DFT results

r2SCAN+rVV10 gives Pna2_1 zinc silicon nitride (010) covered by I4/mmm titanium trialuminide (101), coincidence cell 2 a shortest distance across of 1.89 Å and an interface dipole of 0.0427 eV. r2SCAN+rVV10 gives I4/mmm Hf3Te2(001) on Pa-3 FeS2(100) (remark: this method failed a lab check: work of separation) a work of separation of 0.884 J/m². r2SCAN+rVV10 predicts that R-3m RbLuO2(0001) covered by P2_1/m tantalum triselenide (10-1) has a shortest distance across of 3.45 Å and an interface dipole of 3.65 eV. r2SCAN+rVV10 with HSE06 band edges predicts that R-3m KYS2(0001) on top of F-43m gallium arsenide (111)A, coincidence cell 3 has a valence offset (film less substrate) of 0.531 eV and a conduction offset (film less substrate) of 2.48 eV. r2SCAN+rVV10 with HSE06 band edges predicts that 1L-molybdenum ditelluride/1L-molybdenum diselenide has an electron barrier from the lower sheet into the upper of 0.0453 eV. r2SCAN+rVV10 predicts that P-4m2 InGaSb2(100) [zincblende (110)] covered by P6_3/mmc Ru2B3(10-10) (remark: this method failed a lab check: work of separation) has a work of separation of 1.70 J/m². r2SCAN+rVV10 gives the titanium dioxide (101) (rutile structure)–copper(111) interface (remark: this method failed a lab check: a work of adhesion's change between two substrates) a work of separation of 1.05 J/m², a work of adhesion (at most twice the metal's surface energy) of 1.05 J/m² and a contact angle of 116 degrees.